Q: What does transition-state theory on rev-vdW-DF2//r²SCAN+rVV10 (no better than guessing on published processes) give for the initial uptake of HfCl4 after the inhibitor acetic acid (100 Pa; a layer with a one-molecule gap in each cell wherever it stays) on bare W(110) versus amorphous SiO2 with 4.1 OH per nm² (precursor at 10 Pa) (remark: this method missed its lab check on sticking probabilities; first steps on ideal surfaces, not a film's selectivity; one patch of a glass that a learned potential made; the limits are for a further step that takes 1 s or no time; the slab has a lower form; this approach missed its lab check on selectivity; uptake on SiO2 may be too low; uptake on W(110) may be too low)?
A: The lower limit of the common logarithm of the W(110)-to-SiO2 uptake-rate ratio at 150 °C is -26.9 and the upper limit of log10(R_W(110)/R_SiO2) for uptake at 150 °C is -17.3.